Computed values

| Crystal | Symmetry | Case | Theory | Remark | Result | experimental value |
|---|---|---|---|---|---|---|
| InB5N2Sb4 | P3m1 | - | PBEsol | - | ΔEf 0.46 eV/atom | - |
| rhombohedral Cu3 In1 O2 | No. 166 | - | PBE | doubtful: it includes the strain energy of another functional's geometry | ΔEf -0.43 eV/atom | - |
| GaAlNSb | R3m | - | PBE | - | average volume per atom 19.7 A^3/atom | - |
| monoclinic Ge1 N4 Si2 | No. 11 | - | PBE | doubtful | ΔEf -0.66 eV/atom | - |
| Zr2Rh | I4/mcm | - | r2SCAN | - | electronic DOS in a window of about ±0.2 eV centered on the Fermi energy 1.291 states/eV per atom | - |
| LaRu3Si2 | P6/mmm | - | r2SCAN | - | electronic DOS in a window of about ±0.2 eV centered on the Fermi energy 0.842 states/eV per atom | - |
| tetragonal rutile tin dioxide | - | +2.4% biaxial (110) strain at constant perpendicular cell length | r2SCAN+D3(BJ) | - | calculated minimum vertical band gap 1.267 eV | SnO2 (P42/mnm): band gap 3.6 eV (n-type) |
| YAgSi | P-62m | - | PW91 | doubtful | electronic DOS in a window of about ±0.2 eV centered on the Fermi energy 0.160 states/eV per atom | - |